DFT results

compound & space group & method & formation energy per atom [eV atom⁻¹] \\
\hline
CuLaSi & I4₁md, no. 109 & r2SCAN meta-GGA & -0.65 \\
NbRb₂Se₃ & P1̄, no. 2 & r2SCAN+rVV10 & -1.27 \\
GaCuY₂ & Fm3̄m, no. 225 & r2SCAN meta-GGA & -0.46 \\
WFr₂OCl₅ & I4mm, no. 107 & r2SCAN+U+rVV10 & -1.83 \\